DFT results

## tantalum platinum selenide TaPtSe4 (space group P-3m1, no. 164), P-3m1 site ordering, fraction of unlike pairs = 50%
HSE06+D3(BJ) results
remark: doubtful: it includes the strain energy of another functional's geometry
E − E(P-3m1 order, 0% unlike pairs): 81.51 meV atom⁻¹